First-principles data

ωB97M-V/SMD//B3LYP-D4 predicts that the aqueous cleavage of the Hf-O bond of Hf(OH)3-OSi(OH)3 (a cluster model of a silicate of Hf) by HCl (3 further explicit waters, etchant at 1 mol/L, its parts already together, a path on which the metal first binds the new group) (remark: this method missed its lab check; no saddle was found, so a constrained structure stands in for it; includes the metal's uptake of water; the metal may hold too few waters; forms with a further bridge, which can be much lower, were left out) has a Gibbs free energy of TS3 (Hf-O bond cleavage) relative to the separated reactants at 25 °C of -16.0 kJ/mol.
ωB97M-V/C-PCM//B3LYP-D4 gives the aqueous cleavage of the Si-H bond of Si-H on the dimer of a nine-atom cage cut from Si(100) and capped with H (a cluster model of silicon) by OH⁻ (3 further explicit waters, etchant at 1 mol/L, associative path) (remark: this method missed its lab check; in ωB97M-V/SMD it lies below a neighboring minimum, so is no barrier from that side) a relative Gibbs energy of the third transition state (hydrogen transfer, 25 °C, separated reactants = 0) of 60.5 kJ/mol.
LC-ωPBE-D3(BJ)/SMD//B3LYP-D4 gives the aqueous cleavage of the Si-O bond of SiF-O at a corner of the cage Si4O6, whose other corners bear H (a cluster model of SiO2) by water (3 further explicit waters, in pure water, associative path) (remark: this method missed its lab check; in ωB97M-V/SMD it lies below a neighboring minimum, so is no barrier from that side) a Gibbs free energy of TS3 (Si-O bond cleavage and H transfer) relative to the separated reactants at 25 °C of 12.7 kJ/mol.
ωB97M-V/SMD//B3LYP-D4 predicts that the aqueous cleavage of the Ge-Si bond of GeH2(OH)-SiH3 (a cluster model of SiGe) by F⁻ (3 further explicit waters, etchant at 1 mol/L, associative path) (remark: this method missed its lab check; no saddle was found, so a constrained structure stands in for it; in ωB97M-V/SMD it lies below a neighboring minimum, so is no barrier from that side) has a Gibbs free energy of TS3 (Ge-O bond formation) relative to the separated reactants at 25 °C of 130.0 kJ/mol.